Simulation summary

When the recoil ejection of HfS from the surface of rearranged form of bare monoclinic HfO2(001), then modified (O replaced by S: 8.5 per nm²) (kick along the outward normal to the group HfS as a whole with ligands that it shared with its neighbours, which has 2 Hf-O, 3 Hf-S and 1 S-Hf bonds to the surface and whose Hf lies 1.38 Å below the highest atom, 1.06 nm² cell at 0 K, one trajectory after a recoil of 15.58 eV) is calculated with r²SCAN molecular dynamics, the angle of its flight from the normal (as the HfS2 comes clear) is 39 degrees, the kinetic energy of its lateral motion (as the HfS2 comes clear) is 0.65 eV, the kinetic energy of its rotation and vibration (as the HfS2 comes clear) is 0.56 eV, the kinetic energy of the slab (as the HfS2 comes clear) is 2.67 eV and the largest displacement in the slab (as the HfS2 comes clear) is 0.95 Å.
When Co hopping between interstitial positions in monoclinic ZrO2 (path: the lowest for long-range travel within one plane, charge +3) is calculated with PBEsol (remark: a change of spin could lower the barrier; a rival form or path lies close; not checked against measurements), the migration volume (positive if pressure raises the barrier) is 16.6 Å³.
We ran rev-vdW-DF2 on the band of the twist of CH2 bonded to two C (mixed with the wag of CH2 bonded to two C; the higher in wavenumber of 2 such; one mode per cell) at the reacting site after the step Ru(chd)(CO)3 → Ru(chd)(CO)2* + CO (chd = 1,3-cyclohexadiene) on α-cristobalite SiO2(101) with 4.9 single silanols per nm² (1.6 nm² cell) (remark: such values missed their lab check in r2SCAN+rVV10; the product may have lower forms) and found that its harmonic wavenumber is 1219 cm-1.
When a native N interstitial paired with Zr on the Al site in AlN (charge -2, Cs symmetry, local vibrational mode: the 3rd highest of 3, mostly of atoms other than the defect's N) is calculated with RPBE at r²SCAN's lattice, the harmonic wavenumber (72-site cell, one k-point) is 996 cm-1.
When a Zn atom (bonded to 4 O; 3.49 Å from the defect) at an O vacancy (charge 0; the missing O was bonded to 1 Ga and 3 Zn; nearest metals Zn at 1.5 Å, Ga at 1.6 Å, Zn at 2.0 Å, Zn at 2.7 Å and Zn at 3.5 Å) in amorphous In-Ga-Zn oxide (In:Ga:Zn = 1:3:6) is calculated with LAK on r²SCAN geometries (remark: such values missed their lab check; a learned potential made the glass), the quadrupole coupling C_Q of ⁶⁷Zn is 24.7 MHz.
When Pd at the hcp Ru (21-31) twin grain boundary (solute on the Ru site 1.6 Å away from the interface plane, boundary area of 0.93 nm² per solute atom) is calculated with r²SCAN (remark: this method missed its lab check), the segregation energy from a substitutional site in bulk Ru (negative if bound) is -0.44 eV.
We ran r²SCAN+rVV10 on a gain peak (mostly the antisymmetric C-H stretch of CH3 bonded to Si) in the infrared difference spectrum (after less before, reacting groups only, field normal to the surface, 20 cm-1 line width) of the step SiMe3(NMe2) → SiMe3* + NMe2* on pristine Si(100) in the p(2×2) asymmetric-dimer structure (supercell cross-section 1.2 nm²) (remark: not checked against measurements; the product may have lower forms) and found that its infrared intensity gained (per cell, as that of one line of the same height) is 20 km/mol.
When the etch step (*C)2(*CH)CH + H2O(g) → (*C)2CH(OH) + *CH2 (H2O breaking the C-C dimer bond) on diamond(100)-(2×1), with one H on each dimer atom (1.01 nm² cell) is calculated with HSE06-D3(BJ)//r²SCAN+rVV10 (remark: r2SCAN+rVV10 missed its lab check on barriers; the saddle may be that of another motion), the activation barrier (from the adsorbed state) is 3.83 eV, the transition-state energy (relative to the separated reactants) is 3.71 eV, the reverse barrier is 2.02 eV and the overall barrier (largest rise from any state to a later one) is 3.83 eV.
When Ba on the Ga site in alpha-Ga2O3 (R-3c, No. 167) is calculated with HSE06 (remark: this charge state isn't settled), the distance from the Ba atom to its nearest neighbour, O (charge +2) is 2.33 Å, the displacement of the Ba atom from the lattice site (charge +2) is 0.68 Å, the distance from the Ba atom to its nearest neighbour, O (charge +1) is 2.31 Å, the displacement of the Ba atom from the lattice site (charge +1) is 0.57 Å, the distance from the Ba atom to its nearest neighbour, O (charge 0) is 2.29 Å and the displacement of the Ba atom from the lattice site (charge 0) is 0.57 Å.
We ran r²SCAN on ScN (Fm-3m) (in tension along [110], other stresses relaxed) (remark: past the first instability in r2SCAN) and found that its strain energy (at 7.5% tensile strain) is 69.5 meV/atom, its strain energy (at 10% tensile strain) is 117.3 meV/atom, its strain energy (at 12.5% tensile strain) is 174.0 meV/atom, its strain energy (at 15% tensile strain) is 237.7 meV/atom, its strain energy (at 17.5% tensile strain) is 306.9 meV/atom and its strain energy (at 20% tensile strain) is 380.2 meV/atom.
When vacancy-mediated migration of Li in NiSi2 (Fm-3m, No. 225) (occupying the Si lattice site, associated with a missing Si atom) is calculated with r²SCAN, the Bader charge of Li (in the lowest state) is 0.83 e, the magnetic moment of Li (in the lowest state) is 0 μB, the relaxation volume (in the lowest state) is -13.2 Å³, the shortest Li-Ni distance (in the lowest state) is 2.43 Å and the shortest Li-Si distance (in the lowest state) is 2.63 Å.
We ran HSE06 on interstitial O atom in the vicinity of the a-HfO2/a-InGaZnO4 interface (d = 0.8 Å from interface 2 (a-HfO2 side), Hf_1In_1O_1 neighbour shell at q = 0, Hf_3In_1 at q = -2) (remark: one site in one model; this method missed its lab check) and found that its isotropic O-17 hyperfine coupling of the atom with the most spin (charge state -1) is -66.7 MHz.
When water-induced Si–O bond rupture in a low-κ organosilicate modeled as a Si(CH3)(OH)2-OH cluster in aqueous solution (associative pathway in pure water, 3 extra explicit H2O) is calculated with r²SCAN-D4/SMD//B3LYP-D4 (remark: this method missed its lab check), the Gibbs energy barrier at 25 °C (largest rise from the reactants or any minimum reached first) is 102.0 kJ/mol and the log10 of the Eyring rate per bond in s⁻¹ (25 °C, in pure water) is -5.1.
We ran HSE06 on an added N atom (bonded to 1 Si at 1.74 Å, 1 Ga at 1.94 Å, 1 Zn at 2.00 Å and 1 In at 2.17 Å; at the interface) at an O vacancy with added N (charge -1; at the interface) in a stack of amorphous SiO2 on amorphous InGaZnO4 (remark: one small model of the interface; includes a wider rearrangement of the stack) and found that its intrinsic-atomic-orbital (IAO) charge of N (ground state) is -1.17 e.
When a Ga atom (bonded to 4 O; 2.30 Å from the defect) at an O vacancy (charge +2; the missing O was bonded to 2 In and 2 Ga; nearest metals Ga at 2.3 Å, In at 2.3 Å, Ga at 2.4 Å, In at 2.6 Å and Ga at 3.4 Å) in amorphous In-Ga oxide (In:Ga = 3:1) is calculated with r²SCAN (remark: not checked against measurements; a learned potential made the glass; includes a lasting rearrangement of the glass; without the cell's charged background, about 0.2 eV higher per unit of positive charge; with the core hole its sign may differ), the initial-state Ga 1s binding-energy shift (relative to its element's mean in the defect-free film) is 0.42 eV and the initial-state Ga 1s binding-energy shift (relative to the same atom without the defect) is 0.53 eV.
We ran optB88-vdW//rev-vdW-DF2 on the reaction Ti(CH3CH(CH3)O)* → TiO* + CH3CHCH3* on N/Ti-terminated TiN(100) (remark: this method puts whole depositions too far uphill) and found that its reaction energy (each species adsorbed separately) is -0.73 eV.
We ran r²SCAN on the O-S pair (interstitial O and S on Mo's site) in Mo (Im-3m) (108-site supercell, 4.09 Å apart, sharing 1 host neighbour, O beside 5 Mo) and found that its displacement of S off the lattice site is 0.49 Å.
We ran ωB97X-D3(BJ) on gaseous Ti(tBu)(OMe)3⁺ (doublet, cation of: (tert-butyl)trimethoxotitanium) and found that its zero-point energy is 6.698 eV.
We ran binary-encounter-Bethe (BEB) theory on G0W0 levels//ωB97X-D3(BJ) on gaseous PtF6 (name: platinum hexafluoride) (remark: not checked against measurements) and found that its total electron-impact ionization cross section at 15 eV is 0.0507 Å², its total electron-impact ionization cross section at 20 eV is 1.43 Å², its total electron-impact ionization cross section at 30 eV is 5.06 Å², its total electron-impact ionization cross section at 50 eV is 9.09 Å², its total electron-impact ionization cross section at 70 eV is 10.9 Å² and its total electron-impact ionization cross section at 100 eV is 11.8 Å².
We ran DD-PBE0 on HSE06 geometries on a vacancy on the As sublattice paired with Mg on the Ga site in GaAs (charge +1, spin 1/2, about C3v symmetry, nucleus: As with 4 Ga at 2.44 to 2.47 Å, 6.01 Å from the atom with the most spin, mean of 3 alike) (remark: this charge is never the stable one; not fully relaxed; rough, as it's sensitive to the k-mesh) and found that its quadrupole coupling eQVzz/h of ⁷⁵As is 14.8 MHz.
When O on the Se site paired with Cl on the Se site in 2H-WSe2 (P6_3/mmc, No. 194) (2H polytype, at the measured lattice, charge +1, C3v symmetry, local vibrational mode: the highest of 4) is calculated with HSE06, the harmonic wavenumber is 533 cm-1.
When gaseous Ta(NEt)I3 (name: (ethylimido)triiodotantalum) is calculated with G0W0@ωB97X-D3(BJ)//ωB97X-D3(BJ) (remark: not checked against measurements), the binding energy of occupied level 1 (counted from the highest, with levels of like energy grouped) is 9.3 eV, the binding energy of occupied level 2 (counted from the highest, with levels of like energy grouped) is 9.6 eV, the binding energy of occupied level 3 (counted from the highest, with levels of like energy grouped) is 10.4 eV, the binding energy of occupied level 4 (counted from the highest, with levels of like energy grouped) is 10.5 eV, the binding energy of occupied level 5 (counted from the highest, with levels of like energy grouped) is 11.0 eV and the binding energy of occupied level 6 (counted from the highest, with levels of like energy grouped) is 11.3 eV.
When S migration by the interstitial mechanism in 3C-SiC (F-43m) (path: the lowest for long-range travel, charge +2) is calculated with HSE06 (remark: not checked against measurements), the migration barrier is 2.49 eV, the migration volume (positive if pressure raises the barrier) is -2.9 Å³, the slope of the migration barrier with tensile biaxial strain in the (001) plane (minimum over orientations) is -73 meV/%, the slope of the migration barrier with tensile biaxial strain in the (001) plane (maximum over orientations) is 164 meV/%, the slope of the migration barrier with tensile strain under uniaxial stress along [110] (minimum over orientations) is -98 meV/% and the slope of the migration barrier with tensile strain under uniaxial stress along [110] (maximum over orientations) is 100 meV/%.
We ran RPBE ΔSCF on r²SCAN+rVV10 geometries on an Al atom (bonded to 3 H and N, and to 3 Cu of the surface) of intact adsorbed AlH3(NMe3) on adsorbate-free Cu(111) (areal coverage of 1.14 per square nanometer) (remark: not checked against measurements; at best metastable, as a reacted form is lower) and found that its core-level Al 2p3/2 binding-energy shift (relative to Al bonded to 3 H and N in gaseous AlH3(NMe3), after adding the adsorbate-free surface's work function) is -0.51 eV.
When the reaction Ga-N-H* + BCl3 → Ga-N-BCl2* + HCl (next cycle's ligand exchange; following N-H* + GaMe3 → N-GaMe2* + CH4 and then N-GaMe2* + NH3 → N-GaMe(NH2)* + CH4 and then N-GaMe(NH2)* + NH3 → N-Ga(NH2)2* + CH4; the grafted Ga is bonded to one N and one NH2 of the surface) on β-Si3N4(0001) surface with 6.0 NH2/nm² and 6.0 NH/nm² (slab area 1.50 nm² per cell) is calculated with HSE06-D3(BJ)//r²SCAN+rVV10 (remark: r2SCAN+rVV10 missed its lab check on barriers), the activation barrier (from the adsorbed state) is 0.97 eV, the transition-state energy (relative to the separated reactants) is -1.36 eV, the reverse barrier (from the adsorbed products) is 0.04 eV and the overall barrier (largest rise from any state to a later one, desorption included) is 1.58 eV.
We ran B3LYP-D4/C-PCM on the aqueous cleavage of the Si-O bond of Si(OSi(OH)3)F2-OSi(OH)3 (a cluster model of SiO2) by water (helped by H3PO4) (3 additional explicit water molecules, 1 M etchant, associative mechanism) (remark: this method missed its lab check) and found that its Gibbs energy rise at 25 °C (between the two points that set ωB97M-V's barrier) is 26.8 kJ/mol.
We ran r²SCAN+rVV10 on the etch step *ReF4 + *F → ReF5(g) (the Re is an adatom, and takes F from the terrace) on Re(0001) with 8.6 F per nm² on its terrace (1.05 nm² cell) (remark: not checked against measurements; the open-shell product is less sure; the reference surface relaxed to a lower form; the surface rearranged as it relaxed) and found that its overall barrier (largest rise from any state to a later one, desorption included) is 3.77 eV.
When the etch step *GaBr + HBr(g) → *GaBr-Br + H (on 1 P), where Br is shared with Ga (HBr splitting its H-Br bond; once the site has reacted with 1 HBr) on bare GaP(110) (1.25 nm² cell) is calculated with r²SCAN+rVV10, the zero-point correction to the adsorption energy before reaction is 0.02 eV.
We ran HSE06 on r²SCAN geometries on an O atom (neighbours Ga at 1.87 Å (which has 4 O), Zn at 1.97 Å (4 O), Ga at 2.05 Å (4 O), Zn at 2.12 Å (4 O); 2.38 Å from the defect) at an O vacancy with one H 2.3 Å away (charge -1; as H on metal; the missing O was bonded to 2 In and 2 Zn; the metals nearest to the vacant site are Zn at 1.6 Å, In at 1.8 Å, Zn at 1.9 Å, In at 2.3 Å and Ga at 3.4 Å) in amorphous InGaZnO4 cooled from the melt at 270 K/ps (remark: such values missed their lab check; a learned potential made the glass; it may ionize in a larger cell; metals trap two of the electrons, and in HSE06 such forms are almost never as stable as charge +1; the sign means little, as η is near 1) and found that its quadrupole coupling C_Q of ¹⁷O is 3.62 MHz and its field-gradient asymmetry η is 0.93.
We ran r²SCAN+rVV10 on r²SCAN geometries on an extra Au atom in amorphous HfSiO4 (charge -1, Fermi level at mid-gap, mean over cells' lowest sites) (remark: not checked against measurements; a learned potential made the glass) and found that its solution energy (against bulk Au) is 2.01 eV and its solution energy (against a free Au atom) is -1.81 eV.
We ran LAK on r²SCAN geometries on cubic BN (F-43m) with Si on 1.56% of the N sites (1.3×10²¹ cm⁻³) (periodic array of neutral dopants, at the undoped r2SCAN lattice, site symmetry 3m, no spin-orbit coupling) (remark: not checked against measurements; another form is close in energy, and other methods may prefer it) and found that its magnetic moment per dopant is 1 μB, its magnetic moment on Si is 0.22 μB and its magnetic moment on Si's neighbors is 0.29 μB.
We ran HSE06 on interstitial Ag near the interface of amorphous Al2O3 on amorphous InGa3Zn2O8 (1.5 Å into the amorphous InGa3Zn2O8 from interface 2, bonded to 4 O at charge +3, bonded to 3 O + 1 Zn at charge +1) (remark: one site in one model; the glass itself may hold the carrier; includes a wider rearrangement of the stack; the defect moves or rebonds away from this site; not converged with the cell's size; includes rebonding) and found that its vertical level above valence band of amorphous InGa3Zn2O8 (charge +3 to +2) is 2.22 eV, its relaxation energy after the vertical transition (charge +3 to +2) is 1.42 eV and its mass-weighted displacement ΔQ between the charge states (+3/+2) is 8.0 amu^½ Å.